{"compound": "HfO2", "space_group": "Pca21", "system": "Si on Hf's site next to a vacancy of O, charge +1, spin 1/2, on the O site with 4 Hf at a mean 2.18 Å, about C1 symmetry, nucleus: Hf with 6 O at 2.03 to 2.23 Å, 3.48 Å from the atom with the most spin", "method": "HSE", "remark": "hardly checked against measurements for such a metal; the electron may be partly the host's own; the orbital term is left out, and may be large; the isotropic part lacks core polarization", "smallest-magnitude principal value of the ¹⁷⁷Hf hyperfine tensor [MHz]": 90.3, "hafnium-177 hyperfine interaction tensor eigenvalue with the middle absolute value [MHz]": 96.3, "¹⁷⁷Hf HFC principal value A_ii (greatest in magnitude) [MHz]": 127}
{"compound": "ZrHfO4", "space_group": "Pc", "system": "Y_Hf center, polar orthorhombic phase, Hf and Zr in alternate (001) planes, charge 0, spin 1/2, about C1 symmetry, nucleus: Hf with 7 O at 2.09 to 2.21 Å, 2.13 Å from the atom with the most spin", "method": "HSE", "remark": "a lower, rearranged state exists; the defect's images may have set the spin's place; the isotropic part lacks core polarization", "smallest-magnitude principal value of the ¹⁷⁷Hf hyperfine tensor [MHz]": -16.5, "hafnium-177 hyperfine interaction tensor eigenvalue with the middle absolute value [MHz]": -16.9, "¹⁷⁷Hf HFC principal value A_ii (greatest in magnitude) [MHz]": -18.4}
{"compound": "hafnon (HfSiO4)", "system": "nearest-neighbor V_O–Al_Si pair, charge 0, spin 1/2, about Cs symmetry, nucleus: Hf with 7 O at 2.06 to 2.21 Å, 3.05 Å from the atom with the most spin", "method": "HSE", "remark": "the isotropic part lacks core polarization", "smallest-magnitude principal value of the ¹⁷⁷Hf hyperfine tensor [MHz]": 5.26, "hafnium-177 hyperfine interaction tensor eigenvalue with the middle absolute value [MHz]": 6.83, "¹⁷⁷Hf HFC principal value A_ii (greatest in magnitude) [MHz]": 19.4}